DFT results

Within DD-r2SCANH with spin-orbit coupling, Ag1 Cu2 Ta1 Te4 (P-42m, #111) is found to have a calculated bandgap of 1.8 eV.